Calculated properties

SmCo2B2 (space group I4/mmm) / r2SCAN / principal EFG component V_zz at the Co site 1.51 ×10²¹ V/m² / electric field gradient asymmetry η at the cobalt nucleus 0.00 / absolute value of the nuclear quadrupole coupling constant of cobalt 15.3 MHz / frequency of the uppermost Co NQR line 3.28 MHz / principal EFG component V_zz at the B site 0.95 ×10²¹ V/m² / electric field gradient asymmetry η at the boron nucleus 0.00
Y5GeAs4 (space group I4/m) / r2SCAN / shortest Y–As distance 2.89 Å / shortest Y–Ge distance 2.91 Å
RbLi3Zn4F12 (space group Im-3) / r2SCAN shifted to the HSE06 gap / direct-transition absorption onset at α = 10 × 10⁴ cm⁻¹ 8.44 eV / direct absorption coefficient at 589 nm 0.00 per μm / ideal PCE at 0.5 μm absorber thickness (direct transitions only) 0.0 %
Y3CSb (space group Cmcm) / r2SCAN / shortest Y–C distance 2.50 Å / shortest Y–Sb distance 3.14 Å
NpB12 (space group Fm-3m) / r2SCAN / density of states at the Fermi energy including spin-orbit interaction 0.24 per eV per atom
VN3S2Cl2 (space group P-1) / r2SCAN+rVV10 / splitting of the top two valence bands 0.21 eV
CaFeCoC2 (space group I-4m2) / r2SCAN / shortest Co–C distance 1.90 Å / shortest Fe–C distance 1.90 Å / shortest Ca–C distance 2.91 Å
KAc2CuO5 (space group P4/mbm) / r2SCAN / average net Bader charge per K atom 0.84 e / average net Bader charge per Cu atom 1.18 e / average net Bader charge per Ac atom 2.23 e / average net Bader charge per O atom -1.30 e
IrPd2Al4 (space group Cmmm) / r2SCAN / shortest Ir–Al distance 2.58 Å / shortest Pd–Al distance 2.58 Å
Cu2Al2SeS3 (space group C2) / GW (G0W0@r2SCAN) / Z_VBM 0.72 / quasiparticle residue at the bottom of the conduction band 0.80
TlIBr5 (space group P-1) / r2SCAN+rVV10 / volume per atom 39 A^3/atom
RbFeRu2O8 (space group C2/m) / r2SCAN+U shifted to the HSE06 gap / calculated absorption threshold measured from the band-gap energy 0.10 eV / direct-transition absorption onset at α = 10 × 10⁴ cm⁻¹ 2.36 eV / direct absorption coefficient at 589 nm 5.2 per μm / ideal PCE at 0.5 μm absorber thickness (direct transitions only) 23.6 %
Ba3Np2PuO9 (space group C2/m) / r2SCAN / m_h* (∥ b) 9.5 m₀ / m*_h (∥ [101]) 9.9 m₀
Rb2KRuF6 (space group C2/m) / r2SCAN / hole effective mass at 13° from the normal to the bc plane 34 m₀
MgAu3Zn2 (space group Cmmm) / r2SCAN / calculated band gap with SOC 0.00 eV
MoRh2Pt2 (space group C2/m) / r2SCAN / average net Bader charge per Mo atom 1.15 e / average net Bader charge per Rh atom -0.10 e / average net Bader charge per Pt atom -0.48 e
Cs2Mn(SeO4)2·6H2O (space group P21/c) / r2SCAN+U shifted to the HSE06 gap / index of refraction at 29° to the a-axis for a wavelength of 589 nm 1.56 / refractive index n along [010] at λ = 589 nm 1.57 / n (λ = 589 nm, E at 12° to c) 1.58
CsYAs2S7 (space group C2) / r2SCAN+rVV10 shifted to the HSE06 gap / static index of refraction (electronic only) 2.22 / electronic dielectric constant 4.91 / refractive index n (λ = 589 nm) 2.34 / birefringence Δn at long wavelengths 0.058 / birefringence Δn at 589 nm 0.087 / direct-transition absorption onset at α = 1 × 10⁴ cm⁻¹ 2.94 eV
CrRu (space group Cmmm) / r2SCAN / max. atomic-sphere spin moment m_s 1.90 μB
GdYCF2 (space group P3m1) / r2SCAN / shortest Y–F distance 2.37 Å / shortest Gd–F distance 2.43 Å / shortest Gd–C distance 2.53 Å
Sr4Mg3Rh2 (space group C2/m) / r2SCAN / unscreened Drude ħω_p 3.05 eV / minimum unscreened ħω_p over polarizations 2.49 eV / lowest volume plasmon energy E_p 7.14 eV / Q_LSP (−ε′/ε″) at 633 nm 0.52 / solar-weighted absorptance of an optically thick sample 41 % / visible light transmission (VLT) through a 10 nm film 43 %
Hf4C2As (space group Cmcm) / r2SCAN / electron occupation of the 5d subshell per hafnium atom 3.0 / electron occupation of the 2p subshell per carbon atom 3.4 / normalized first moment of the occupied C 2p projected density of states about E_F -3.59 eV / electron occupation of the 4s subshell per arsenic atom 1.4 / normalized first moment of the occupied As 4s projected density of states about E_F -12.37 eV / electron occupation of the 4p subshell per arsenic atom 3.7
OsSe2 (space group Pa-3) / r2SCAN / shortest Os–Se distance 2.48 Å
Cu4AgZn8 (space group I4/mmm) / r2SCAN / elastic stiffness C11 213 GPa / elastic stiffness C12 55.0 GPa / elastic stiffness C13 67.3 GPa / elastic stiffness C33 182 GPa / elastic stiffness C44 48.9 GPa / elastic stiffness C66 33.9 GPa